Calculated properties

With DFT (r2SCAN), we obtain for DyCo2Si2 [I4/mmm] an unscreened Drude plasma frequency ħω_p of 4.09 eV, a smallest principal value of unscreened ħω_p of 3.46 eV, a first (lowest) plasmon energy of 17.42 eV, a Q_LSP (−ε′/ε″) at 633 nm of 0.19, an α_s (opaque sample) of 45 % and a visible transmittance T_vis at a film thickness of 10 nm of 39 %. With DFT (r2SCAN), we obtain for Sr2Ag4AlSn3 [P-4m2] an unscreened Drude plasma frequency ħω_p of 5.11 eV, a smallest principal value of unscreened ħω_p of 4.53 eV, a first (lowest) plasmon energy of 11.60 eV, a Q_LSP (−ε′/ε″) at 633 nm of 0.88, an α_s (opaque sample) of 37 % and a visible transmittance T_vis at a film thickness of 10 nm of 46 %. With DFT (r2SCAN), we obtain for Ti3VMo4 [Immm] an unscreened Drude plasma frequency ħω_p of 5.89 eV, a smallest principal value of unscreened ħω_p of 5.45 eV, a first (lowest) plasmon energy of 10.87 eV, a Q_LSP (−ε′/ε″) at 633 nm of 0.18, an α_s (opaque sample) of 33 % and a visible transmittance T_vis at a film thickness of 10 nm of 17 %. With DFT (r2SCAN), we obtain for Pd3SnTe [Pmc21] an unscreened Drude plasma frequency ħω_p of 3.49 eV, a smallest principal value of unscreened ħω_p of 2.96 eV, a first (lowest) plasmon energy of 13.86 eV, a Q_LSP (−ε′/ε″) at 633 nm of 0.44, an α_s (opaque sample) of 40 % and a visible transmittance T_vis at a film thickness of 10 nm of 30 %. Calculations on Zr4TiSiSb2 [I4/mcm] with DFT (r2SCAN) yield an unscreened Drude plasma frequency ħω_p of 2.43 eV, a smallest principal value of unscreened ħω_p of 1.98 eV, a first (lowest) plasmon energy of 17.67 eV, an α_s (opaque sample) of 47 %, a visible transmittance T_vis at a film thickness of 10 nm of 33 % and a spectral width of the indefinite-permittivity range of 0.00 eV. With DFT (r2SCAN), we obtain for YAu6Sn [C2/m] an unscreened Drude plasma frequency ħω_p of 4.28 eV, a smallest principal value of unscreened ħω_p of 3.76 eV, a first (lowest) plasmon energy of 11.23 eV, a Q_LSP (−ε′/ε″) at 633 nm of 0.67, an α_s (opaque sample) of 31 % and a visible transmittance T_vis at a film thickness of 10 nm of 21 %. Calculations on Sr3Au3Ge2 [Cmcm] with DFT (r2SCAN) yield an unscreened Drude plasma frequency ħω_p of 2.24 eV, a smallest principal value of unscreened ħω_p of 0.75 eV, a first (lowest) plasmon energy of 9.71 eV, a Q_LSP (−ε′/ε″) at 633 nm of 0.11, an α_s (opaque sample) of 47 % and a visible transmittance T_vis at a film thickness of 10 nm of 33 %. With DFT (r2SCAN), we obtain for Nb2Rh9Ga [P4/mmm] an unscreened Drude plasma frequency ħω_p of 4.88 eV, a smallest principal value of unscreened ħω_p of 4.18 eV, a first (lowest) plasmon energy of 23.59 eV, an α_s (opaque sample) of 34 %, a visible transmittance T_vis at a film thickness of 10 nm of 11 % and a spectral width of the indefinite-permittivity range of 0.00 eV. With r2SCAN+rVV10, we obtain for MgInAs [R-3m] an unscreened Drude plasma frequency ħω_p of 2.46 eV, a smallest principal value of unscreened ħω_p of 2.14 eV, a first (lowest) plasmon energy of 0.63 eV, an onset of interband transitions of 1.07 eV, a spectral width of the transmission window above the plasmon of 0.44 eV and an α_s (opaque sample) of 53 %. With DFT (r2SCAN), we obtain for SrCo3B2 [P6/mmm] an unscreened Drude plasma frequency ħω_p of 3.27 eV, a smallest principal value of unscreened ħω_p of 3.04 eV, a first (lowest) plasmon energy of 13.10 eV, an α_s (opaque sample) of 49 %, a visible transmittance T_vis at a film thickness of 10 nm of 31 % and a spectral width of the indefinite-permittivity range of 0.00 eV. Calculations on Rb2NiBr6 [Fm-3m] with r2SCAN+U+rVV10 yield an unscreened Drude plasma frequency ħω_p of 1.62 eV, a first (lowest) plasmon energy of 1.46 eV, a spectral width of the transmission window above the plasmon of 0.77 eV, an α_s (opaque sample) of 73 %, a visible transmittance T_vis at a film thickness of 10 nm of 83 % and a mean imaginary part of the interband dielectric function from 800 to 2500 nm of 8.3. With DFT (r2SCAN), we obtain for Ti4Ta2Mo [P-1] an unscreened Drude plasma frequency ħω_p of 3.69 eV, a smallest principal value of unscreened ħω_p of 3.40 eV, a first (lowest) plasmon energy of 19.38 eV, a Q_LSP (−ε′/ε″) at 633 nm of 0.16, an α_s (opaque sample) of 37 % and a visible transmittance T_vis at a film thickness of 10 nm of 24 %. With DFT (r2SCAN), we obtain for BaGa2Sn4 [Cmmm] an unscreened Drude plasma frequency ħω_p of 6.07 eV, a smallest principal value of unscreened ħω_p of 3.74 eV, a first (lowest) plasmon energy of 11.97 eV, a Q_LSP (−ε′/ε″) at 633 nm of 0.68, an α_s (opaque sample) of 26 % and a visible transmittance T_vis at a film thickness of 10 nm of 21 %. With r2SCAN+rVV10, we obtain for Sr2InBiP [P21/m] an unscreened Drude plasma frequency ħω_p of 2.01 eV, a smallest principal value of unscreened ħω_p of 1.46 eV, a first (lowest) plasmon energy of 11.00 eV, an α_s (opaque sample) of 66 %, a visible transmittance T_vis at a film thickness of 10 nm of 45 % and a spectral width of the indefinite-permittivity range of 0.00 eV. Calculations on Y4RuIr3 [I4/mmm] with DFT (r2SCAN) yield an unscreened Drude plasma frequency ħω_p of 4.92 eV, a smallest principal value of unscreened ħω_p of 4.85 eV, a first (lowest) plasmon energy of 11.18 eV, a Q_LSP (−ε′/ε″) at 633 nm of 0.70, an α_s (opaque sample) of 37 % and a visible transmittance T_vis at a film thickness of 10 nm of 45 %. With DFT (r2SCAN), we obtain for FeIr3 [I4/mmm] an unscreened Drude plasma frequency ħω_p of 5.53 eV, a smallest principal value of unscreened ħω_p of 4.69 eV, a Q_LSP (−ε′/ε″) at 633 nm of 0.12, an α_s (opaque sample) of 30 %, a visible transmittance T_vis at a film thickness of 10 nm of 8 % and a spectral width of the indefinite-permittivity range of 0.00 eV. With DFT (r2SCAN), we obtain for Sc2Pt2Ga3Ge [Cm] an unscreened Drude plasma frequency ħω_p of 3.65 eV, a smallest principal value of unscreened ħω_p of 2.72 eV, a first (lowest) plasmon energy of 15.63 eV, an α_s (opaque sample) of 46 %, a visible transmittance T_vis at a film thickness of 10 nm of 21 % and a spectral width of the indefinite-permittivity range of 0.00 eV. Calculations on Zr5Si2As [I4/mcm] with DFT (r2SCAN) yield an unscreened Drude plasma frequency ħω_p of 2.48 eV, a smallest principal value of unscreened ħω_p of 2.16 eV, a first (lowest) plasmon energy of 17.74 eV, an α_s (opaque sample) of 47 %, a visible transmittance T_vis at a film thickness of 10 nm of 28 % and a spectral width of the indefinite-permittivity range of 0.00 eV. Calculations on Mg3Ir3CuGa2 [P-62m] with DFT (r2SCAN) yield an unscreened Drude plasma frequency ħω_p of 5.08 eV, a smallest principal value of unscreened ħω_p of 4.73 eV, a first (lowest) plasmon energy of 14.71 eV, a Q_LSP (−ε′/ε″) at 633 nm of 0.30, an α_s (opaque sample) of 42 % and a visible transmittance T_vis at a film thickness of 10 nm of 36 %. Calculations on Mn3Fe [Cmmm] with DFT (r2SCAN) yield an unscreened Drude plasma frequency ħω_p of 3.24 eV, a smallest principal value of unscreened ħω_p of 2.73 eV, a first (lowest) plasmon energy of 11.09 eV, an α_s (opaque sample) of 40 %, a visible transmittance T_vis at a film thickness of 10 nm of 16 % and a spectral width of the indefinite-permittivity range of 0.00 eV. Calculations on Hf6NbSn2 [P-62m] with DFT (r2SCAN) yield an unscreened Drude plasma frequency ħω_p of 2.35 eV, a smallest principal value of unscreened ħω_p of 1.80 eV, a first (lowest) plasmon energy of 16.95 eV, an α_s (opaque sample) of 42 %, a visible transmittance T_vis at a film thickness of 10 nm of 21 % and a spectral width of the indefinite-permittivity range of 0.00 eV. With DFT (r2SCAN), we obtain for Y2Zn3Ge [Fmmm] an unscreened Drude plasma frequency ħω_p of 3.56 eV, a smallest principal value of unscreened ħω_p of 3.06 eV, a first (lowest) plasmon energy of 14.19 eV, a Q_LSP (−ε′/ε″) at 633 nm of 0.11, an α_s (opaque sample) of 46 % and a visible transmittance T_vis at a film thickness of 10 nm of 35 %. With DFT (r2SCAN), we obtain for Sr2Mg3Pd2 [C2/m] an unscreened Drude plasma frequency ħω_p of 4.24 eV, a smallest principal value of unscreened ħω_p of 3.87 eV, a first (lowest) plasmon energy of 7.22 eV, a Q_LSP (−ε′/ε″) at 633 nm of 1.4, an α_s (opaque sample) of 30 % and a visible transmittance T_vis at a film thickness of 10 nm of 48 %. Calculations on YAuAl [P-62m] with DFT (r2SCAN) yield an unscreened Drude plasma frequency ħω_p of 3.58 eV, a smallest principal value of unscreened ħω_p of 2.93 eV, a first (lowest) plasmon energy of 13.41 eV, a Q_LSP (−ε′/ε″) at 633 nm of 0.10, an α_s (opaque sample) of 45 % and a visible transmittance T_vis at a film thickness of 10 nm of 26 %. Calculations on Li3Zn2 [R-3m] with DFT (r2SCAN) yield an unscreened Drude plasma frequency ħω_p of 6.50 eV, a smallest principal value of unscreened ħω_p of 4.59 eV, a first (lowest) plasmon energy of 3.18 eV, a spectral width of the transmission window above the plasmon of 0.00 eV, a Q_LSP (−ε′/ε″) at 633 nm of 2.1 and an α_s (opaque sample) of 23 %. Calculations on SrAg4In6 [P-6m2] with DFT (r2SCAN) yield an unscreened Drude plasma frequency ħω_p of 4.76 eV, a smallest principal value of unscreened ħω_p of 4.43 eV, a first (lowest) plasmon energy of 10.40 eV, a Q_LSP (−ε′/ε″) at 633 nm of 0.98, an α_s (opaque sample) of 23 % and a visible transmittance T_vis at a film thickness of 10 nm of 20 %. With DFT (r2SCAN), we obtain for Ba3Nb2O5S2 [I4/mmm] an unscreened Drude plasma frequency ħω_p of 2.99 eV, a smallest principal value of unscreened ħω_p of 0.39 eV, a first (lowest) plasmon energy of 1.57 eV, a spectral width of the transmission window above the plasmon of 1.32 eV, an α_s (opaque sample) of 58 % and a visible transmittance T_vis at a film thickness of 10 nm of 93 %. Calculations on zirconium thallium carbide MAX phase with DFT (r2SCAN) yield an unscreened Drude plasma frequency ħω_p of 3.90 eV, a smallest principal value of unscreened ħω_p of 1.82 eV, a first (lowest) plasmon energy of 15.68 eV, an α_s (opaque sample) of 47 %, a visible transmittance T_vis at a film thickness of 10 nm of 23 % and a spectral width of the indefinite-permittivity range of 0.00 eV. With DFT (r2SCAN), we obtain for Y2RhIn8 [P4/mmm] an unscreened Drude plasma frequency ħω_p of 4.85 eV, a smallest principal value of unscreened ħω_p of 3.55 eV, a first (lowest) plasmon energy of 12.21 eV, a Q_LSP (−ε′/ε″) at 633 nm of 0.19, an α_s (opaque sample) of 34 % and a visible transmittance T_vis at a film thickness of 10 nm of 16 %. Calculations on Y6PtTe3S2 [C2/m] with r2SCAN+rVV10 yield an unscreened Drude plasma frequency ħω_p of 1.91 eV, a smallest principal value of unscreened ħω_p of 1.77 eV, a first (lowest) plasmon energy of 15.95 eV, an α_s (opaque sample) of 60 %, a visible transmittance T_vis at a film thickness of 10 nm of 55 % and a spectral width of the indefinite-permittivity range of 0.00 eV. Calculations on Sc5Pd4Si6 [Immm] with DFT (r2SCAN) yield an unscreened Drude plasma frequency ħω_p of 2.24 eV, a smallest principal value of unscreened ħω_p of 1.56 eV, a first (lowest) plasmon energy of 17.09 eV, an α_s (opaque sample) of 50 %, a visible transmittance T_vis at a film thickness of 10 nm of 22 % and a spectral width of the indefinite-permittivity range of 0.00 eV. With DFT (r2SCAN), we obtain for Pd2Ag3Au6 [C2/m] an unscreened Drude plasma frequency ħω_p of 7.14 eV, a smallest principal value of unscreened ħω_p of 6.59 eV, a Q_LSP (−ε′/ε″) at 633 nm of 0.80, an α_s (opaque sample) of 29 %, a visible transmittance T_vis at a film thickness of 10 nm of 37 % and a spectral width of the indefinite-permittivity range of 0.00 eV.